Q: What does SevenNet-0 (machine-learned potential) give for Ba4 Br1 I1 N2 in C2/m?
A: The volume is 31 Å³ per atom.

Task: estimate the SevenNet-l3i5 (machine-learned potential) result for zinc-blende BeSe in F-43m.
Answer: volume 17 Å³ per atom

Q: What does hybrid DFT (HSE06) give for Ag2 Al1 Ga1 Se8 Zn4 in Amm2?
A: The volume is 24 Å³ per atom.

Task: estimate the DFT (r2SCAN) result for Ir2 Si1 in Fm-3m.
Answer: volume 15 Å³ per atom

Task: estimate the MACE-MPA-0 (machine-learned potential) result for NbW2Mo in F-43m.
Answer: volume 16 Å³ per atom

Task: estimate the rev-vdW-DF2 result for F5 Ge1 Sb1 in P1.
Answer: volume 16 Å³ per atom

Q: What does DFT-PBEsol give for Hf3 In1 Rh4 in C2/m?
A: The volume is 17 Å³ per atom.

Task: estimate the hybrid DFT (HSE06) result for Ba1 Ga5 Ir2 in C2/m.
Answer: volume 21 Å³ per atom